Simulation summary

At the scalar-relativistic Hartree-Fock level, a free pair of neutral cadmium and hafnium atoms (state: lowest found, energy reference: free atoms) (remark: not checked against measurements) shows an interaction energy (0.4 Å apart) of 7754.4 eV, an interaction energy (0.45 Å apart) of 5350.4 eV, an interaction energy (0.5 Å apart) of 3772.2 eV, an interaction energy (0.6 Å apart) of 2028.0 eV, an interaction energy (0.7 Å apart) of 1160.6 eV and an interaction energy (0.8 Å apart) of 680.1 eV. At the PBEsol + Boltzmann transport level, δ-Al3Ni2 (remark: the same calculation in r2SCAN missed its lab check) shows a phonon-limited resistivity at 373 K (along a) of 6.09 μΩ cm, a phonon-limited resistivity at 373 K (along c) of 8.59 μΩ cm and a phonon-limited resistivity at 373 K (averaged over directions) of 6.75 μΩ cm. According to HSE06, vanadium (V, which isn't a vacancy) on Ti's site in anatase TiO2 in I41/amd (remark: this method missed its lab check on levels) has a zero phonon line (hole capture at charge 0) of 2.09 eV, a relaxation energy (hole capture at charge 0) of 0.91 eV, a mean phonon energy (hole capture at charge 0) of 88 meV, a lower bound on the Huang Rhys factor (hole capture at charge 0) of 10.4, a classical barrier to nonradiative capture (hole capture at charge 0) of 0.38 eV and an emission peak if radiative (hole capture at charge 0) of 1.18 eV. At the ωB97M-V//ωB97X-D3(BJ) level, gaseous Fe(chd)(CO)2 (name: dicarbonyl(1,3-cyclohexadiene)iron) (remark: not checked against measurements; a ground state's spin is unsure) shows an adiabatic ionization energy of 6.08 eV and a vertical electron affinity of 1.06 eV. According to HSE06, a Ru interstitial defect in cubic InP in F-43m (remark: a lower state may be missing; less sure for a partly filled d or f shell; this method missed its lab check) has a transition level above valence band (+1/0) of 0.88 eV and a transition level below conduction band (+1/0) of 0.53 eV. At the optB86b-vdW level, a 5-layer stack of WS2 in AbA CaC AcA BaB AbA stacking (sites lettered from the bottom, anions in capitals) (remark: not checked against measurements) shows a computed band gap of 1.09 eV. At the HSE06 (relaxed in HSE06) level, amorphous indium gallium zinc oxide (In:Ga:Zn = 1:1:4 in atomic ratio) with interstitial hydrogen (Fermi energy at EC, chemical potential set by ½H2) (remark: a learned potential made the glass; not checked against measurements) shows a standard deviation over samples of the formation energy at the most stable site (charge +1) of 0.17 eV and a standard deviation over samples of the formation energy at the most stable site (charge -1, counting only the hydride at -1) of 0.23 eV. At the DD-PBE0 on HSE06 geometries level, a Mn interstitial defect in Si-I (charge +1, spin 2, about C3v symmetry, nucleus: Si with 4 Si at 2.35 to 2.43 Å and 1 Mn at 2.78 Å, 2.78 Å from the atom with the most spin, mean of 3 alike) shows a net spin on the atom (in its Voronoi cell) of 0.000 electrons.